## Mg₅Hg₃S₄Se₄ (R3m), (0001)-plane biaxial strain: -3%
PET-OMAD-S (machine-learned potential) results
total energy per atom referenced to zero strain: 11.95 meV/atom
average in-plane stress (σxx + σyy)/2 (tensile > 0): -2.566 GPa

## Zn₂SnGeN₄ (Pc), +1% strain applied along the [100] axis
GGA-PBEsol results
total energy per atom referenced to zero strain: 1.004 meV/atom
uniaxial stress (+ tensile, − compressive): 2.731 GPa

## Ti₂AlN (titanium aluminum nitride) (P6₃/mmc), (10-10)-plane biaxial strain: -0.5%
SevenNet-0 (machine-learned potential) results
total energy per atom referenced to zero strain: 0.457 meV/atom
average in-plane stress (σxx + σyy)/2 (tensile > 0): -1.114 GPa

## chalcopyrite CuAlTe₂, +1.2% strain applied along the [110] axis
GGA-PBE results
total energy per atom referenced to zero strain: 0.781 meV/atom
uniaxial stress (+ tensile, − compressive): 0.766 GPa

## Ga2NP (P3m1), -2.4% biaxial strain in the (0001) plane
PET-OMAD-S (machine-learned potential) results
total energy per atom referenced to zero strain: 11.67 meV/atom
average in-plane stress (σxx + σyy)/2 (tensile > 0): -5.261 GPa

## Ti₄CN₃ (Pm-3m), -1% strain applied along the [110] axis
GFN1-xTB (tight binding) results
total energy per atom referenced to zero strain: 0.740 meV/atom
uniaxial stress (+ tensile, − compressive): -3.101 GPa

## Au2CuInSn4 (P2/m), +2.25% uniaxial strain along [100], other dimensions held
MACE-MPA-0 (machine-learned potential) results
total energy per atom referenced to zero strain: 3.191 meV/atom
uniaxial stress (+ tensile, − compressive): 1.778 GPa

## InAl2N3 (P63mc), +2.25% shear strain between [1-100] and [0001]
GGA-PBE results
total energy per atom referenced to zero strain: 1.407 meV/atom
shear stress component: 1.609 GPa

## SrCaCu₂Sb₂ (strontium calcium copper antimonide) (P-3m1), -1% strain applied along the [0001] axis
GGA-PBE results
total energy per atom referenced to zero strain: 0.438 meV/atom
uniaxial stress (+ tensile, − compressive): -0.530 GPa

## BiAlO3 (R3m), +2.4% biaxial strain in the (0001) plane, other dimensions held
LDA results
total energy per atom referenced to zero strain: 16.09 meV/atom
average in-plane stress (σxx + σyy)/2 (tensile > 0): 9.472 GPa

## intermetallic Fe₂CoPd₃Ni₂ (Pmmm), (100)-plane biaxial strain: +3%
MACE-MPA-0 (machine-learned potential) results
total energy per atom referenced to zero strain: 13.20 meV/atom
average in-plane stress (σxx + σyy)/2 (tensile > 0): 5.062 GPa

## MgGeN₂ (R3m), +2% (0001) biaxial strain, out-of-plane dimension fixed
LAK results
total energy per atom referenced to zero strain: 10.66 meV/atom
average in-plane stress (σxx + σyy)/2 (tensile > 0): 6.771 GPa

## Ag₂ClBr (R-3m), (0001)-plane biaxial strain: -3%
revPBE+D3(BJ) results
total energy per atom referenced to zero strain: 3.021 meV/atom
average in-plane stress (σxx + σyy)/2 (tensile > 0): -0.744 GPa

## CdHgSSe (R3m), (0001)-plane biaxial strain: -1%
SCAN results
total energy per atom referenced to zero strain: 1.222 meV/atom
average in-plane stress (σxx + σyy)/2 (tensile > 0): -0.954 GPa

## Al2TaNbO8 (Cm), +2% uniaxial strain along [100]
PET-MAD-S 1.6 (machine-learned potential) results
total energy per atom referenced to zero strain: 2.611 meV/atom
uniaxial stress (+ tensile, − compressive): 3.397 GPa

## beta-quartz SiO₂, (0001)-plane biaxial strain: +3%
GGA-PBE results
remark: doubtful
total energy per atom referenced to zero strain: 11.06 meV/atom